First-principles data

Within r²SCAN, NdZnAsO (space group P4/nmm, no. 129) is found to have a mean onsite force constant of the neodymium atoms of 186 N/m, a mean onsite force constant of the zinc atoms of 76 N/m, a mean onsite force constant of the arsenic atoms of 112 N/m and a mean onsite force constant of the oxygen atoms of 164 N/m.
Within HSE06 + SOC, conduction-band electrons in Na2MgGeO4 (space group Pc, no. 7) is found to have a maximum power factor per unit relaxation time (PF/τ) at 300 K of 2.7 ×10¹⁰ W/(m K² s), a maximum power factor per unit relaxation time (PF/τ) at 600 K of 7.5 ×10¹⁰ W/(m K² s) and a maximum power factor per unit relaxation time (PF/τ) at 900 K of 14 ×10¹⁰ W/(m K² s).
Within r²SCAN, Cu2FeGeSe4 (space group I-42m, no. 121) (at 300 K) is found to have a 50% thermal conductivity accumulation frequency at 100 nm grain size of 49 1/cm and a 90% thermal conductivity accumulation frequency at 100 nm grain size of 106 1/cm.
Within HSE06 + SOC, p-type transport in struvite-type KMgAsO4·6H2O (remark: The holes are so heavy that they may hop rather than move in bands, which the calculation assumes) is found to have a maximum power factor per unit relaxation time (PF/τ) at 300 K of 4.7 ×10¹⁰ W/(m K² s), a maximum power factor per unit relaxation time (PF/τ) at 600 K of 5.0 ×10¹⁰ W/(m K² s) and a maximum power factor per unit relaxation time (PF/τ) at 900 K of 4.4 ×10¹⁰ W/(m K² s).
Within r²SCAN, CuGaSeS (space group Cc) (remark: without LO-TO splitting) is found to have a maximum zone-center phonon frequency (no LO-TO splitting) of 340 1/cm.
BaAl4Se7 (space group Pc, no. 7) was studied in HSE06, where its optical permittivity ε_opt equals 5.27, its index of refraction equals 2.29, its optical anisotropy Δn equals 0.043, its normal-incidence reflectance below the band gap equals 0.154 and its high-frequency polarizability α_∞ equals 44.0 Å³ per formula unit.
CoTiTeO6 (space group P-31c) (at 300 K) was studied in r²SCAN+U, where its a-axis phonon thermal conductivity κ_ph equals 7.0 W/(m·K), its lattice thermal conductivity along the b axis equals 7.0 W/(m·K) and its LTC along the c-axis equals 5.7 W/(m·K).
La2OS2 (space group Pnma, no. 62) was studied in r²SCAN, where its RMS atomic displacement (S, a axis, 298 K) equals 0.111 Å, its rms displacement of S along the b axis at 298 K equals 0.094 Å and its r.m.s. amplitude of thermal vibration of S along the c-axis at T = 298 K equals 0.092 Å.